First-principles data

With PBE, we obtain for a neutral vacant aluminum site (site 1 of 3) in Pt<sub>4</sub>CuAl<sub>10</sub> in #139 (30-atom cell) a DOS near E<sub>F</sub> (about ±0.4 eV) of 0.395 states/eV per atom. With r2SCAN, we obtain for fluorite-type Al<sub>2</sub>Cu(110) surface (16.4 Å film) a work function of 4.62 eV. Calculations on B<sub>2</sub>NP(11-20) surface in #160 (7.3 Å film) with PBE yield an average distance from each atom to its closest neighbor of 1.636 Å, a z<sub>max</sub> − z<sub>min</sub> of the slab's atomic positions of 6.634 Å and a smallest interatomic separation of 1.479 Å. With r2SCAN, we obtain for cobalt-site iron (site 1 of 4) in ordered Ta<sub>0.25</sub>Nb<sub>0.75</sub>Co<sub>2</sub> in #160 (12.5% Fe) a DOS near E<sub>F</sub> (about ±0.4 eV) of 1.062 states/eV per atom, a spin polarization around the Fermi energy of -2.87 %, a net spin magnetic moment per cell of 14.28 Bohr magnetons and a maximum local spin moment of 2.588 Bohr magnetons.